Formula & Symmetry & Case & Method & Magnetic moment [μ_B/atom] \\
\hline
WMoCo6 & P-6m2 & at 10 GPa & r²SCAN & 0.35 \\